{"formula": "RbCoNb2O7", "sg": "P2/c", "xc": "PBE+U", "lattice parameter a [angstrom]": 9.520, "cell parameter along the b axis [angstrom]": 4.822, "c lattice constant [angstrom]": 7.115, "conventional unit cell angle β [°]": 101.4}
{"formula": "NaNbO3", "sg": "R3m", "lab value": "NaNbO3 (orthorhombic, Pbcm): density 4.55 g/cm³", "xc": "GGA-PBE", "lattice parameter a [angstrom]": 5.631, "c lattice constant [angstrom]": 6.969, "crystal density [g/cm^3]": 4.266, "minimum first-shell distance around O [angstrom]": 1.891, "maximum distance from O to its first-shell neighbors [angstrom]": 2.123}
{"formula": "TaNbO5", "sg": "Cmmm", "xc": "GGA-PBE", "lattice parameter a [angstrom]": 7.467, "cell parameter along the b axis [angstrom]": 9.636, "c lattice constant [angstrom]": 7.467, "crystal density [g/cm^3]": 4.375, "mean NN distance [angstrom]": 1.918}
{"formula": "WMoC2O2", "sg": "Cm", "case": "+2% uniaxial strain along [010]", "xc": "PBE+D3(BJ)", "lattice parameter a [angstrom]": 12.46, "cell parameter along the b axis [angstrom]": 2.863, "c lattice constant [angstrom]": 3.707, "crystal density [g/cm^3]": 8.432, "mean NN distance [angstrom]": 1.629, "minimum first-shell distance around W [angstrom]": 2.104}
{"formula": "SnBi", "sg": "Cmce", "xc": "GGA-PBE", "lattice parameter a [angstrom]": 11.32, "cell parameter along the b axis [angstrom]": 6.483, "c lattice constant [angstrom]": 6.593, "crystal density [g/cm^3]": 8.998, "mean NN distance [angstrom]": 3.233, "minimum first-shell distance around Sn [angstrom]": 3.129}
{"formula": "Li2NbBiSe6", "sg": "R-3", "case": "at 3 GPa", "xc": "GGA-PBEsol", "lattice parameter a [angstrom]": 6.169, "c lattice constant [angstrom]": 18.95, "crystal density [g/cm^3]": 6.296, "mean NN distance [angstrom]": 2.579, "minimum first-shell distance around Nb [angstrom]": 2.545, "maximum distance from Nb to its first-shell neighbors [angstrom]": 2.545}
{"formula": "ordered Mg0.5Zn0.5O", "sg": "R3m", "xc": "GGA-PBE", "lattice parameter a [angstrom]": 3.270, "c lattice constant [angstrom]": 15.91, "crystal density [g/cm^3]": 4.114, "mean NN distance [angstrom]": 1.991, "minimum first-shell distance around Mg [angstrom]": 1.985, "maximum distance from Mg to its first-shell neighbors [angstrom]": 1.992}
{"formula": "BaPbH6", "sg": "R-3m", "case": "at 4 GPa", "xc": "GGA-PBEsol", "lattice parameter a [angstrom]": 6.960, "c lattice constant [angstrom]": 6.784, "crystal density [g/cm^3]": 6.137, "mean NN distance [angstrom]": 2.011, "minimum first-shell distance around Ba [angstrom]": 2.533, "maximum distance from Ba to its first-shell neighbors [angstrom]": 2.616}